According to PBEsol ΔSCF on r2SCAN+rVV10 geometries, a surface Ni atom (bonded to 6 Si, and to Si of the adsorbate; 1.3 Å below the adsorbate-free surface's top heavy atom) beside reacted SiH2 (split into SiH (on Ni and Si) and H (on Ni)) on bare (010) surface of NiSi (space group Pnma, b < a and b < c) (coverage 0.89 per nm²) (remark: its lab check passed, but had no case like this; the thin slab distorts; the surface is metastable, as it has a lower form; other products may be lower) has a core-level Ni 2p3/2 binding-energy shift (relative to the substrate's own line) of -0.31 eV.